Simulation summary

CsAsN₂ (Fd3̄m, no. 227) | LDA | cell volume per atom 16.5 Å³/atom
ZnN₆ (zinc nitride) (P2₁/c, no. 14), uniaxially strained by +0.75% along [010] | r²SCAN+D3(BJ)-ATM | cell volume per atom 13.6 Å³/atom
Zr2Ir (I4/mcm), +3% shear strain between [100] and [001] | HSE06 (remark: without LO-TO splitting) | highest Γ-point phonon frequency 207 1/cm
Rb₂ZnCl₂Br₂ (I4/mmm, no. 139) | LDA | hole effective mass m_h* harmonically averaged over directions 1.623 m_e | arithmetic mean of the Voigt and Reuss shear moduli 9.39 GPa | VRH-averaged elastic modulus E 25.24 GPa | elastic stiffness constant C11 47.97 GPa | elastic stiffness constant C12 16.90 GPa
ZnCd₂Al₂Se₆ (zinc cadmium aluminum selenide) (P1, no. 1) | r2SCAN | Cd–neighbour distance averaged over the 4 closest atoms 2.640 angstrom
MgCdZn₂Se₄ (magnesium cadmium zinc selenide) (P4̄2m, no. 111) | HLE17 | hole effective mass m_h* harmonically averaged over directions 0.439 m_e
RbK2Nb3O9 (P3m1) | PBEsol | ε_∞ (isotropic average) 5.522 | mean κ_lat (T = 300 K) 6.118 W/m·K | lattice contribution to the thermal conductivity normal to the c axis at 300 K 6.283 W/m·K | c-axis lattice thermal conductivity at 300 K 5.787 W/m·K | isotropic average of the lattice thermal conductivity tensor at 300 K in the absence of isotopic disorder 6.141 W/m·K | polarization-averaged long-wavelength refractive index 2.350
In3Al2GaSb6 (P31m), +1.5% biaxial strain in the (0001) plane, other dimensions held | HSE06 | theoretical direct band gap 0.617 eV | ΔE vs. the undeformed cell 5.243 meV/atom | mean in-plane stress σ_∥ (positive = tensile) 1.692 GPa